DFT results

We ran HSE06 hybrid DFT on the tetragonal ordered Mg0.5Zn0.5Sc(110) surface [#99] (slab thickness = 6.6 Å) (remark: doubtful: it includes the strain energy of another functional's geometry) and found that its surface energy σ is 1.08 J m-2.

We ran r²SCAN+D3(BJ)-ATM on As substituting for P in AgCuPS4 [I-4] (1 in 5) and found that its substitution energy E_sub is 1.08 eV.

We ran DFT (PBEsol) on a neutral In vacancy (site 1 of 2) in RbScIn2Cl6 [R3] (30-atom cell) and found that its average outward relaxation of the first-neighbor shell around the defect is 0.294 Å and its max. displacement of host atoms is 3.037 Å.

When the tetragonal PtNi3(100) surface [#139] (slab thickness = 3.6 Å) is calculated with optB88-vdW, the mean density of states in a window of roughly ±0.2 eV centred on EF is 1.719 states/eV per atom, the degree of spin polarisation around EF is -68.11 % and the highest spin magnetic moment among all atomic sites is 0.778 μB.

We ran PBEsol+D3(BJ) on In8TeSeS2 [Cm] and found that its mean density of states in a window of roughly ±0.4 eV centred on EF is 0.309 states/eV per atom.

When Si_{O} (next to 1 Al and 2 W) in orthorhombic WAlO4 [#65] (25% Si doping) is calculated with DFT (PBEsol), the mean density of states in a window of roughly ±0.4 eV centred on EF is 0.332 states/eV per atom.

When the tetragonal Ca4BiTe2I(100) surface [#139] (slab thickness = 9.5 Å) is calculated with DFT (PBEsol), the E_vac − E_CBM is 2.89 eV.

We ran HSE06 hybrid DFT on a neutral As vacancy (site 2 of 2) in Ga2Al2As3Sb [Cmm2] (32-atom cell, from the pure elements) (remark: doubtful: it includes the strain energy of another functional's geometry) and found that its defect formation enthalpy ΔHf is 3.78 eV.

When orthorhombic RbNa2As [#59] is calculated with HLE16 (remark: doubtful), the average electronic part of the relative permittivity is 5.436 and the orientationally averaged refractive index in the long-wavelength limit is 2.332.

We ran DFT-LDA on the (001) surface of Au2Al [I41/amd] (22.8 Å film) and found that its work function is 4.57 eV.

When a neutral Pt vacancy in Pt6Ga8Si [R-3] (30-atom cell, from the pure elements) is calculated with N12 (remark: doubtful: it includes the strain energy of another functional's geometry), the defect formation enthalpy ΔHf is 2.18 eV.

When trigonal WInO4 [#164] is calculated with DFT-LDA (remark: doubtful: it includes the strain energy of another functional's geometry), the E_f is -2.08 eV atom⁻¹.

When tetragonal Ti4Rh5Al [#123] is calculated with PET-OMAD-S (machine-learned potential), the elastic tensor component C44 is 68.99 GPa, the Poisson's ratio from the Hill-averaged bulk and shear moduli is 0.355, the longitudinal wave speed cL in a polycrystal is 5.657 km/s, the polycrystalline transverse sound velocity is 2.681 km/s and the θD^el is 371.3 K.

We ran DFT-LDA on a neutral Ir vacancy (13-fold site) in TaIr3Al2 [P4/mmm] (24-atom cell, from the pure elements) (remark: doubtful: it includes the strain energy of another functional's geometry) and found that its defect formation enthalpy ΔHf is 3.23 eV.

We ran rev-vdW-DF2 on monoclinic Ta2Nb9 [#12] and found that its mean density of states in a window of roughly ±0.4 eV centred on EF is 1.418 states/eV per atom.

When the (110) surface of FrInO2 [I-42d] (15.7 Å film) is calculated with HISS, the E_vac − E_CBM is 2.31 eV.

We ran HSE06 hybrid DFT on tetragonal Sr2ScPd7P3 [#119] and found that its mean density of states in a window of roughly ±0.4 eV centred on EF is 0.315 states/eV per atom.

We ran HSE06 hybrid DFT on Ga_{Ca}^{0} in tetragonal Ca2Cu3InGa4 [#115] (30-site supercell, all Δμ = 0 relative to the elemental phases) (remark: doubtful: it includes the strain energy of another functional's geometry) and found that its defect formation enthalpy ΔHf is 1.79 eV.

We ran DFT-LDA on MgVO2 [I41/amd] and found that its computed gap between the highest occupied and lowest unoccupied levels is 0.104 eV.

When Cr_{Mo} (site 2 of 3) in cubic Nb9Mo7 [#221] (1 of 14 replaced) is calculated with HSE06 hybrid DFT, the mean density of states in a window of roughly ±0.4 eV centred on EF is 0.643 states/eV per atom.

When the (100) surface of Pb3O4 [Pbam] (13.6 Å film) is calculated with HISS, the E_vac − E_CBM is 4.29 eV.

We ran SG4 on tetragonal TiVRh2 [#123] and found that its mean density of states in a window of roughly ±0.4 eV centred on EF is 1.237 states/eV per atom and its enthalpy of mixing ΔH_mix from the P4/mmm end members TiRh and VRh is 44.99 meV per atom.

When a 2D sheet of tetragonal OsO2Cl2 [#139] (thickness 1 layer) is calculated with r²SCAN+D3(BJ) (remark: doubtful), the cleaving energy is 0.25 J m-2.

We ran optB88-vdW on the rhombohedral AuGaS2(11-20) surface [#166] (slab thickness = 7.2 Å) and found that its computed direct band gap is 2.136 eV.